First-principles data

Crystal	Case	Functional	Remark	Lowest segregation energy E_seg,min with respect to the most stable solute site in bulk Al (negative if bound) [eV]
copper at a coherent Σ3 (111)[1-10] twin boundary in face-centered cubic aluminum	areal solute density 1.21 atoms/nm²	r²SCAN	this method missed its lab check; the solute's site lies off the boundary plane	0.01